[rev-vdW-DF2] TiSnSSe3 in Cm: N(E) within ~0.2 eV of EF = 0.276 states/eV per atom
[MS-B86bl] Zr2Al3 in Fdd2, under biaxial strain of -2% in the (001) plane: N(E) within ~0.2 eV of EF = 0.519 states/eV per atom, strain energy = 11.42 meV per atom, average in-plane normal stress (+ tensile, − compressive) = -5.056 GPa
[LAK] PtNiCu3Al5 in Cm: N(E) within ~0.2 eV of EF = 0.274 states/eV per atom
[DFT-HSE06] tin telluride in P63/mmc, using the PbTe cell parameters: N(E) within ~0.2 eV of EF = 0.077 states/eV per atom
[DFT-HSE06] SrAuAl2Ge in I4mm, at 1 GPa: N(E) within ~0.2 eV of EF = 0.200 states/eV per atom
[DFT (LDA)] Ir2Cu4Al in C2/m: N(E) within ~0.2 eV of EF = 0.367 states/eV per atom
[DFT-PBEsol] Y2CuAl in P4/mmm: N(E) within ~0.2 eV of EF = 0.704 states/eV per atom, mean carrier speed at the Fermi energy = 3.257 10⁵ m/s, GH = 39.06 GPa, Young's modulus E in the Hill approximation = 99.16 GPa, c11 = 107.9 GPa, c12 = 46.35 GPa
[DFT-PBEsol] VCo3 in Pm-3m, under biaxial strain of +2.4% in the (001) plane: N(E) within ~0.2 eV of EF = 0.908 states/eV per atom, mean carrier speed at the Fermi energy = 2.648 10⁵ m/s, strain energy = 16.13 meV per atom, average in-plane normal stress (+ tensile, − compressive) = 9.748 GPa